Relaxed structures from a DFT study of randomly placed Ge atoms on Ta sites in Ta (Im-3m); 3.0 per 100 lattice sites

They can include metastable forms, forms that only their symmetry keeps from distorting, and reference structures, such as a clean host or a free molecule. Many lattices were held, and may come from another functional. Learned potentials proposed many of the starting structures, and made any amorphous part.

A periodic cell (6 Ge and 194 Ta atoms), relaxed in PBEsol with the lattice free:
200
Lattice="-3.267 -6.5294 -13.0681 3.2482 -13.0751 6.5468 -14.7122 -1.6559 4.9149" pbc="T T T"
Ta -4.9 -8.172 -11.423
Ta -6.552 -9.8 -9.79
Ta -3.28 -9.809 -9.792
Ta -6.55 -6.539 -9.804
Ta -3.268 -6.536 -9.796
Ta -1.642 -14.713 -8.15
Ta -8.193 -11.442 -8.157
Ta -4.921 -11.437 -8.161
Ta -11.471 -8.188 -8.189
Ta -8.198 -8.177 -8.169
Ta -4.905 -8.164 -8.168
Ta -4.911 -4.899 -8.163
Ta -1.64 -11.438 -8.123
Ta -14.703 -8.164 -8.148
Ta -9.842 -9.8 -6.563
Ta -6.562 -16.34 -6.531
Ta -3.276 -16.344 -6.522
Ta -13.075 -13.102 -6.495
Ta -9.818 -13.097 -6.528
Ta -6.552 -13.079 -6.543
Ta -3.296 -13.072 -6.516
Ta -16.351 -9.826 -6.504
Ta -13.072 -9.835 -6.508
Ta -6.545 -9.795 -6.54
Ta -3.291 -9.803 -6.512
Ta -13.072 -6.565 -6.547
Ta -9.811 -6.549 -6.542
Ta -6.553 -6.549 -6.532
Ta -3.271 -6.532 -6.531
Ta -8.179 -17.993 -4.877
Ta -4.919 -17.973 -4.896
Ta -1.639 -17.981 -4.895
Ta -14.723 -14.734 -4.873
Ta -11.44 -14.725 -4.87
Ta -8.185 -14.7 -4.877
Ta -4.926 -14.709 -4.89
Ta -1.663 -14.698 -4.885
Ta -14.725 -11.461 -4.874
Ta -11.447 -11.447 -4.898
Ge -8.196 -11.426 -4.903
Ta -4.921 -11.439 -4.9
Ta -1.627 -11.44 -4.885
Ta -14.704 -8.181 -4.898
Ta -11.45 -8.184 -4.902
Ta -8.181 -8.18 -4.897
Ta -4.918 -8.17 -4.894
Ta -1.658 -8.181 -4.899
Ta -8.195 -4.907 -4.913
Ta -4.908 -4.898 -4.894
Ta -1.624 -4.894 -4.891
Ta -9.805 -19.606 -3.251
Ta -9.811 -16.346 -3.259
Ta -6.563 -16.342 -3.262
Ta -3.286 -16.338 -3.259
Ta -0.004 -16.336 -3.259
Ta -6.539 -13.061 -3.252
Ta 0.003 -13.076 -3.253
Ta -3.295 -9.809 -3.251
Ta -9.803 -6.564 -3.26
Ta -13.07 -6.546 -3.275
Ta -6.559 -6.54 -3.27
Ta -3.275 -6.534 -3.258
Ta -6.551 -3.257 -3.267
Ta -3.262 -3.269 -3.267
Ta -6.554 -19.625 -3.245
Ta -13.086 -16.361 -3.243
Ta -13.085 -13.081 -3.246
Ta -9.823 -13.086 -3.243
Ta -3.3 -13.069 -3.242
Ta -16.345 -9.82 -3.238
Ta -13.064 -9.825 -3.239
Ta -9.834 -9.802 -3.247
Ta -6.54 -9.81 -3.237
Ta -16.345 -6.562 -3.248
Ta -14.706 -18.003 -1.608
Ta -11.46 -18.004 -1.619
Ta -8.181 -18.007 -1.637
Ta -4.927 -17.966 -1.618
Ta -14.702 -14.731 -1.598
Ta -11.456 -14.717 -1.612
Ta -8.19 -14.712 -1.644
Ta -4.927 -14.716 -1.621
Ta -1.642 -14.71 -1.633
Ta -14.711 -11.456 -1.607
Ta -11.44 -11.459 -1.608
Ta -8.186 -11.446 -1.612
Ta -4.921 -11.439 -1.624
Ta -1.649 -11.438 -1.624
Ta -14.702 -8.182 -1.608
Ta -11.451 -8.17 -1.591
Ta -8.193 -8.161 -1.628
Ta -4.915 -8.158 -1.609
Ta -1.639 -8.165 -1.632
Ta -14.694 -4.92 -1.611
Ta -11.446 -4.916 -1.64
Ta -8.177 -4.898 -1.616
Ta -4.929 -4.909 -1.644
Ta -1.647 -4.901 -1.624
Ta -1.637 -1.642 -1.637
Ta -13.095 -19.623 0.033
Ta -13.076 -16.362 0.018
Ge -9.815 -16.353 0.02
Ta -6.562 -16.339 0.007
Ta -3.283 -16.331 0.01
Ta -0.012 -16.34 0.018
Ta -13.079 -13.091 0.026
Ta -9.805 -13.073 0.016
Ta -6.575 -13.077 -0.012
Ta -3.28 -13.075 0.002
Ta -0.016 -13.075 0.014
Ta -13.08 -9.818 0.03
Ta -9.794 -9.809 0.008
Ta -6.571 -9.789 -0.002
Ta -3.281 -9.797 0.001
Ta -0.014 -9.799 0.007
Ta -13.086 -6.561 0.013
Ta -9.815 -6.52 0.021
Ta -6.552 -6.534 0.012
Ta -3.281 -6.54 0.008
Ta -0.019 -6.547 0.015
Ta -9.78 -3.251 -0.013
Ta -6.554 -3.286 0.01
Ta -3.275 -3.268 0.001
Ta 0.002 -3.277 0.014
Ta -8.181 -17.999 1.649
Ta -8.169 -14.703 1.649
Ta -4.939 -14.709 1.625
Ta -1.654 -14.707 1.648
Ta 1.62 -14.699 1.643
Ge -4.935 -11.436 1.636
Ta -1.65 -11.442 1.641
Ta -11.427 -8.187 1.641
Ta -4.929 -8.162 1.638
Ta -1.664 -8.179 1.648
Ta -14.704 -4.907 1.648
Ta -11.425 -4.894 1.603
Ta -4.931 -4.883 1.627
Ta -1.648 -4.905 1.641
Ge -8.101 -1.563 1.571
Ta -4.909 -1.631 1.621
Ta -11.457 -18.007 1.661
Ta -11.452 -14.715 1.667
Ta -14.717 -11.451 1.666
Ta -11.462 -11.453 1.659
Ta -8.181 -11.45 1.656
Ta -14.736 -8.201 1.651
Ta -8.196 -8.159 1.657
Ta -8.214 -4.892 1.672
Ta -13.078 -16.364 3.299
Ta -9.816 -16.356 3.288
Ta -6.559 -16.338 3.274
Ta -13.093 -13.098 3.305
Ta -9.799 -13.092 3.283
Ta -6.55 -13.08 3.304
Ta -3.294 -13.086 3.284
Ta -0.023 -13.079 3.269
Ta -13.089 -9.827 3.286
Ta -9.815 -9.826 3.285
Ta -6.573 -9.795 3.292
Ta -3.281 -9.794 3.279
Ta -0.021 -9.811 3.276
Ge -13.064 -6.552 3.252
Ta -9.859 -6.52 3.296
Ta -6.55 -6.527 3.284
Ta -3.292 -6.541 3.282
Ta -0.01 -6.546 3.268
Ta -13.036 -3.325 3.301
Ta -6.538 -3.271 3.274
Ge -9.948 -3.427 3.427
Ta -11.436 -14.733 4.913
Ta -8.182 -14.729 4.933
Ta -4.915 -14.703 4.905
Ta -1.649 -14.72 4.912
Ta -11.449 -11.455 4.922
Ta 1.634 -11.457 4.91
Ta -8.187 -11.445 4.913
Ta -4.922 -11.441 4.908
Ta -1.639 -11.427 4.893
Ta -11.452 -8.194 4.93
Ta -8.215 -8.171 4.915
Ta -4.926 -8.179 4.904
Ta -1.631 -8.177 4.911
Ta -8.17 -4.928 4.913
Ta -14.686 -1.68 4.911
Ta -11.514 -4.996 5.021
Ta -6.566 -13.088 6.546
Ta -0.015 -13.08 6.544
Ta -3.257 -13.034 6.489
Ta -6.551 -9.82 6.529
Ta -9.797 -16.356 6.582
Ta -13.06 -13.107 6.56
Ta -9.802 -13.09 6.557
Ta -13.088 -9.838 6.554
Ta -9.806 -9.839 6.574
Ta -13.113 -6.59 6.603
Ta -11.432 -14.753 8.206
Ta -8.156 -14.757 8.219
Ta -11.442 -11.476 8.192
Ta -8.174 -11.472 8.195
Ta -9.805 -13.109 9.817

A periodic cell (6 Ge and 194 Ta atoms), relaxed in PBEsol with the lattice free:
200
Lattice="0.007 -6.5393 -13.0697 -13.0791 -6.5299 3.2697 -6.5445 13.0749 -6.5295" pbc="T T T"
Ta -8.172 4.895 -17.974
Ta -13.1 0.011 -16.306
Ta -9.799 0 -16.317
Ta -6.532 0.007 -16.324
Ta -6.538 3.242 -16.329
Ta -13.075 3.276 -16.322
Ta -9.804 3.271 -16.325
Ge -6.542 6.537 -16.313
Ge -4.914 -1.659 -14.709
Ta -17.989 -1.633 -14.679
Ta -14.727 -1.639 -14.689
Ta -11.444 -1.627 -14.68
Ta -8.175 -1.642 -14.703
Ta -17.977 1.643 -14.705
Ta -14.722 1.631 -14.684
Ta -11.434 1.635 -14.69
Ta -8.17 1.636 -14.704
Ta -4.9 1.648 -14.701
Ta -11.431 4.901 -14.69
Ta -8.182 4.886 -14.688
Ta -3.264 -6.523 -13.067
Ta -16.35 -3.271 -13.066
Ta -13.075 -3.266 -13.067
Ta -9.798 -3.265 -13.062
Ta -6.558 -3.282 -13.061
Ta -3.264 -3.267 -13.077
Ta -16.338 0.002 -13.056
Ta -13.067 0.014 -13.06
Ta -9.795 -0.005 -13.051
Ta -6.537 0.009 -13.07
Ta -3.255 -0.001 -13.071
Ta -16.353 3.27 -13.055
Ta -13.069 3.271 -13.053
Ta -6.539 3.264 -13.056
Ta -9.805 6.531 -13.067
Ta -6.545 6.531 -13.06
Ta -6.541 9.791 -13.07
Ta -9.803 3.25 -13.043
Ta -4.894 -1.65 -11.455
Ta -4.906 4.902 -11.457
Ta -14.697 -8.165 -11.438
Ta -11.428 -8.151 -11.437
Ta -8.174 -8.159 -11.434
Ta -4.888 -8.166 -11.436
Ta -14.704 -4.895 -11.425
Ta -11.454 -4.906 -11.446
Ta -8.175 -4.915 -11.438
Ta -4.9 -4.904 -11.436
Ta -1.626 -4.912 -11.434
Ta -17.969 -1.627 -11.419
Ta -14.711 -1.623 -11.419
Ta -11.454 -1.636 -11.44
Ta -8.158 -1.636 -11.438
Ta -17.971 1.643 -11.416
Ta -14.714 1.634 -11.425
Ta -11.426 1.629 -11.402
Ta -8.164 1.625 -11.416
Ta -4.895 1.629 -11.44
Ta -14.714 4.898 -11.419
Ta -11.447 4.908 -11.415
Ta -8.171 4.894 -11.413
Ta -8.175 8.161 -11.429
Ta -6.491 -0.054 -9.865
Ta -13.081 -9.803 -9.801
Ta -9.797 -9.807 -9.803
Ta -13.077 -6.528 -9.806
Ta -9.806 -6.536 -9.801
Ta -6.545 -6.53 -9.8
Ta -3.27 -6.542 -9.799
Ta -16.349 -3.279 -9.791
Ta -13.08 -3.258 -9.798
Ge -9.806 -3.266 -9.795
Ta -6.522 -3.27 -9.81
Ta -3.247 -3.278 -9.813
Ta -16.344 0.011 -9.78
Ta -13.063 0.001 -9.789
Ta -9.825 0.027 -9.794
Ta -3.262 -0.003 -9.82
Ta -16.339 3.277 -9.771
Ta -13.06 3.262 -9.769
Ta -9.78 3.258 -9.785
Ta -6.533 3.286 -9.792
Ta -3.276 3.279 -9.798
Ta -9.812 6.508 -9.776
Ta -6.531 6.527 -9.782
Ta -13.095 6.551 -9.801
Ta -6.538 9.796 -9.788
Ge -8.068 1.542 -8.256
Ta -14.7 -8.173 -8.174
Ta -11.44 -8.168 -8.167
Ta -8.174 -8.157 -8.161
Ta -14.696 -4.883 -8.163
Ta -11.455 -4.904 -8.159
Ta -8.164 -4.915 -8.165
Ta -4.895 -4.903 -8.173
Ta -1.641 -4.901 -8.156
Ta -14.702 -1.621 -8.16
Ta -11.42 -1.61 -8.172
Ta -8.141 -1.631 -8.17
Ta -4.906 -1.639 -8.166
Ta -1.628 -1.643 -8.178
Ta -17.992 1.631 -8.157
Ta -14.709 1.645 -8.153
Ta -4.906 1.624 -8.184
Ta -17.998 4.914 -8.173
Ta -14.711 4.898 -8.156
Ta -11.43 4.901 -8.178
Ta -4.917 4.895 -8.171
Ta -11.442 8.164 -8.153
Ta -4.924 8.161 -8.159
Ta -11.434 1.652 -8.137
Ta -8.181 4.901 -8.139
Ta -8.194 8.161 -8.149
Ta -9.793 0.016 -6.556
Ta -13.072 -9.798 -6.534
Ta -6.519 -6.55 -6.522
Ta -13.082 -6.53 -6.528
Ta -9.805 -6.529 -6.538
Ta -9.794 -3.253 -6.544
Ta -6.537 -3.259 -6.547
Ta -3.271 -3.266 -6.526
Ta -13.072 -3.246 -6.538
Ta -16.362 -0.007 -6.536
Ta -13.065 0.033 -6.525
Ta -6.53 0.019 -6.514
Ta -3.281 0 -6.546
Ta -16.38 3.275 -6.529
Ta -13.079 3.295 -6.523
Ta -6.534 3.264 -6.542
Ta -3.275 3.273 -6.535
Ta -16.353 6.534 -6.524
Ta -13.091 6.532 -6.525
Ta -9.823 6.531 -6.511
Ta -6.539 6.517 -6.519
Ta -9.817 9.809 -6.533
Ta -6.537 9.803 -6.527
Ge -9.898 3.377 -6.435
Ta -11.431 -8.179 -4.903
Ta -14.704 -4.903 -4.903
Ta -11.438 -4.884 -4.918
Ta -8.17 -4.889 -4.918
Ta -4.9 -4.906 -4.9
Ta -14.716 -1.626 -4.903
Ta -11.444 -1.609 -4.909
Ta -8.178 -1.607 -4.925
Ta -4.89 -1.643 -4.895
Ta -1.636 -1.638 -4.898
Ge -14.734 1.636 -4.9
Ta -11.419 1.621 -4.899
Ta -4.926 1.641 -4.915
Ta -8.185 1.659 -4.925
Ta -17.988 4.9 -4.886
Ta -14.727 4.913 -4.894
Ta -8.154 4.903 -4.896
Ta -4.923 4.896 -4.888
Ta -14.721 8.194 -4.893
Ta -11.447 8.17 -4.884
Ta -8.188 8.178 -4.901
Ta -4.912 8.175 -4.894
Ta -11.498 4.948 -4.839
Ta -13.073 -6.53 -3.266
Ta -9.799 -6.535 -3.268
Ta -9.809 -3.254 -3.266
Ta -6.546 -3.262 -3.275
Ta -3.264 -3.266 -3.265
Ta -13.078 -3.242 -3.28
Ta -13.085 -0.001 -3.262
Ta -9.812 0.021 -3.292
Ta -6.544 0.01 -3.277
Ta -3.276 0.02 -3.269
Ta -16.366 3.267 -3.261
Ta -13.095 3.272 -3.258
Ta -9.82 3.285 -3.281
Ta -6.566 3.262 -3.304
Ta -3.263 3.261 -3.281
Ta -16.365 6.533 -3.258
Ta -16.377 -0.012 -3.245
Ta -14.713 -4.899 -1.648
Ta -11.445 -4.889 -1.632
Ta -8.172 -4.896 -1.631
Ta -14.718 -1.62 -1.636
Ta -11.437 -1.626 -1.631
Ta -8.179 -1.611 -1.647
Ta -4.917 -1.63 -1.638
Ta -1.633 -1.635 -1.625
Ta -14.72 1.645 -1.631
Ta -11.449 1.646 -1.643
Ta -4.911 1.642 -1.639
Ta -1.639 1.639 -1.632
Ta -8.191 1.651 -1.636
Ta -13.082 -6.528 -0.009
Ta -13.088 -3.256 0.005
Ta -9.813 -3.256 -0.002
Ta -6.542 -3.256 0.005
Ta -16.345 0.011 -0.012
Ta -13.097 0.009 -0.018
Ta -9.814 0.02 -0.004
Ta -6.534 0.012 -0.018
Ta -11.45 -4.895 1.645
Ta -13.079 -6.533 3.254

A periodic cell (6 Ge and 194 Ta atoms), relaxed in PBEsol with the lattice free:
200
Lattice="0.002 -6.5176 13.07 -0.0006 -13.0814 -6.558 16.349 -0.0004 0.0023" pbc="T T T"
Ta 6.521 -13.074 -6.536
Ta 9.791 -13.088 -6.523
Ta 13.11 -13.049 -6.538
Ta 8.165 -11.473 -4.902
Ta 1.641 -11.44 -4.917
Ta 4.891 -11.425 -4.928
Ta 11.438 -11.448 -4.914
Ta 14.712 -11.448 -4.905
Ta 0.012 -13.084 -3.29
Ta 3.285 -13.091 -3.287
Ta 6.544 -13.067 -3.313
Ta 9.777 -13.077 -3.278
Ta 13.051 -13.09 -3.278
Ta 0.006 -9.805 -3.286
Ta 3.267 -9.823 -3.286
Ta 6.527 -9.804 -3.281
Ta 9.791 -9.809 -3.283
Ta 13.063 -9.807 -3.281
Ta 6.553 -6.531 -3.258
Ta 1.633 -14.713 -1.666
Ta 4.939 -14.706 -1.671
Ta 11.422 -14.736 -1.675
Ta 14.706 -14.717 -1.662
Ta 11.423 -11.465 -1.656
Ta 14.713 -11.453 -1.657
Ta 4.902 -11.432 -1.664
Ta 14.719 -8.167 -1.657
Ta 8.157 -8.139 -1.659
Ta 8.19 -4.891 -1.655
Ge 8.078 -14.622 -1.582
Ta 1.631 -11.426 -1.649
Ta 8.162 -11.432 -1.636
Ta 1.631 -8.176 -1.647
Ta 4.896 -8.173 -1.637
Ta 11.438 -8.173 -1.648
Ta 1.624 -4.905 -1.648
Ta 4.939 -4.885 -1.65
Ta 11.442 -4.918 -1.634
Ta 14.716 -4.898 -1.646
Ta 9.793 -16.329 -0.003
Ta 0 -13.081 -0.031
Ta 3.281 -13.082 -0.038
Ta 9.82 -13.084 -0.023
Ta 13.063 -13.072 -0.014
Ta 6.484 -13.028 0.016
Ta 3.272 -9.793 -0.023
Ta 6.548 -9.807 -0.012
Ta 9.798 -9.812 -0.024
Ta 13.065 -9.808 -0.024
Ta 16.343 -9.815 -0.006
Ta 13.111 -6.57 -0.024
Ta 0.009 -6.532 -0.014
Ta 3.279 -6.511 -0.007
Ta 6.524 -6.532 -0.027
Ta 9.804 -6.53 -0.036
Ta 0.009 -3.256 0.005
Ta 3.273 -3.282 -0.021
Ta 6.575 -3.263 0.002
Ta 9.821 -3.264 0.006
Ta 13.089 -3.27 -0.003
Ta 0.024 -0.007 0.005
Ta 3.267 -0.013 -0.007
Ta 1.637 -14.706 1.607
Ta 4.906 -14.709 1.625
Ta 8.161 -14.701 1.615
Ta 11.429 -14.711 1.597
Ta 14.703 -14.711 1.606
Ta 1.636 -11.437 1.61
Ta 4.883 -11.417 1.636
Ta 8.166 -11.436 1.605
Ta 11.442 -11.43 1.629
Ta 14.713 -11.445 1.615
Ta 1.643 -8.164 1.612
Ta 4.918 -8.162 1.611
Ta 11.433 -8.171 1.621
Ta 14.716 -8.172 1.622
Ta 8.178 -8.149 1.617
Ta 11.501 -4.96 1.557
Ta 1.651 -4.899 1.619
Ta 4.922 -4.887 1.614
Ta 8.162 -4.892 1.625
Ta 14.722 -4.9 1.627
Ge 4.92 -1.67 1.648
Ta 1.65 -1.635 1.632
Ta 8.186 -1.646 1.64
Ta 11.452 -1.618 1.644
Ta 14.699 -1.637 1.644
Ge 9.905 -3.373 3.141
Ta 0.007 -16.337 3.245
Ta 3.272 -16.34 3.245
Ta 6.543 -16.342 3.241
Ta 13.074 -16.332 3.242
Ta 3.265 -13.069 3.236
Ta 9.824 -6.525 3.246
Ta 9.794 -16.319 3.251
Ta 6.538 -13.071 3.254
Ta 9.806 -13.069 3.252
Ta 13.059 -13.068 3.253
Ta 16.342 -13.067 3.251
Ta 0.007 -9.798 3.258
Ta 3.268 -9.794 3.256
Ta 6.541 -9.793 3.264
Ta 9.799 -9.818 3.258
Ta 13.075 -9.806 3.263
Ta 0.008 -6.531 3.253
Ta 3.287 -6.51 3.269
Ta 6.56 -6.505 3.255
Ta 13.077 -6.541 3.262
Ta 0.032 -3.266 3.26
Ta 3.273 -3.267 3.277
Ta 6.564 -3.282 3.301
Ta 13.069 -3.278 3.257
Ta 1.64 -17.959 4.871
Ta 4.918 -17.98 4.887
Ta 8.18 -17.974 4.879
Ta 11.429 -17.97 4.889
Ta 14.724 -17.964 4.887
Ta 1.634 -14.694 4.897
Ta 4.883 -14.716 4.88
Ta 8.166 -14.705 4.904
Ta 11.443 -14.709 4.879
Ta 14.714 -14.688 4.89
Ta 1.638 -11.434 4.903
Ta 4.902 -11.429 4.9
Ta 8.163 -11.44 4.887
Ta 11.427 -11.428 4.904
Ta 14.705 -11.431 4.901
Ta 1.644 -8.161 4.896
Ta 8.181 -8.163 4.9
Ta 14.714 -8.169 4.903
Ta 4.908 -8.147 4.882
Ta 11.443 -8.147 4.892
Ta 1.639 -4.9 4.902
Ta 4.943 -4.889 4.895
Ta 8.219 -4.898 4.895
Ta 11.432 -4.889 4.923
Ta 14.698 -4.89 4.89
Ta 3.273 -16.337 6.528
Ta 6.548 -16.349 6.523
Ta 9.798 -16.323 6.532
Ta 13.066 -16.319 6.532
Ta 16.344 -16.338 6.513
Ta 3.27 -13.05 6.526
Ta 6.499 -13.107 6.488
Ta 9.825 -13.055 6.531
Ta 13.061 -13.064 6.521
Ta 16.341 -13.055 6.535
Ta 3.285 -9.795 6.534
Ta 6.569 -9.767 6.52
Ta 9.796 -9.803 6.513
Ta 13.054 -9.798 6.544
Ta 16.334 -9.785 6.527
Ta 0.006 -6.53 6.531
Ta 3.289 -6.532 6.531
Ta 6.543 -6.529 6.536
Ta 9.802 -6.526 6.531
Ta 13.089 -6.527 6.533
Ta 0.001 -3.26 6.526
Ta 3.293 -3.259 6.514
Ta 6.547 -3.284 6.525
Ta 13.057 -3.261 6.528
Ta 1.629 -14.701 8.149
Ge 8.097 -11.503 8.078
Ta 4.92 -11.419 8.131
Ta 11.429 -8.159 8.141
Ta 4.9 -14.681 8.158
Ta 8.15 -14.695 8.155
Ta 11.424 -14.674 8.164
Ta 14.717 -14.685 8.162
Ta 1.614 -11.414 8.153
Ta 11.417 -11.397 8.182
Ta 14.711 -11.42 8.17
Ta 1.652 -8.176 8.174
Ta 4.942 -8.177 8.158
Ta 8.201 -8.165 8.185
Ta 14.695 -8.159 8.175
Ta 1.647 -4.894 8.163
Ta 4.909 -4.91 8.18
Ta 8.181 -4.895 8.167
Ta 11.442 -4.908 8.172
Ta 14.713 -4.888 8.161
Ta 9.8 -13.056 9.778
Ta 16.34 -13.055 9.791
Ge 3.279 -13.03 9.786
Ta 13.042 -13.047 9.786
Ta 0.017 -9.791 9.796
Ta 3.285 -9.796 9.799
Ta 6.551 -9.802 9.792
Ta 13.067 -9.776 9.811
Ta 0.005 -6.526 9.804
Ta 3.287 -6.525 9.807
Ta 6.557 -6.547 9.813
Ta 9.821 -6.533 9.822
Ta 13.076 -6.515 9.804
Ge 9.916 -9.671 9.927
Ta 1.652 -8.172 11.427
Ta 4.92 -8.164 11.439
Ta 14.72 -8.155 11.435
Ta 8.157 -8.159 11.451
Ta 11.498 -8.088 11.517
